Simulation summary

Task: estimate the PBE0-D3(BJ)//ωB97X-D3(BJ) result for the gas-phase ion-pair formation e⁻ + Ni(CO)2(thf) → Ni(CO)2⁻ + THF⁺ + e⁻ (thf: tetrahydrofuran) (remark: not checked against measurements; the double hybrid and the other functionals disagree).
Answer: thermochemical reaction threshold ΔE(0 K) 9.12 eV

Task: estimate the optB88-vdW//r2SCAN+rVV10 result for the reaction Mo(cht)(CO)3 → Mo(cht)(CO)2* + CO* (Mo(cht)(CO)3 = tricarbonyl(cycloheptatriene)molybdenum) at a full inhibitor layer of butylphosphonic acid (bound by BuPO3H2 → PC4H10O3* + ½ H2; 5.6 per nm²), less one molecule per cell, on clean (100) surface of TiN (in-plane cell area 1.78 nm²) (remark: not checked against measurements; a surface atom is drawn up, over an unknown barrier; from a constrained structure, not a true saddle; its electronic state is in doubt).
Answer: activation barrier relative to the adsorbed state 8.52 eV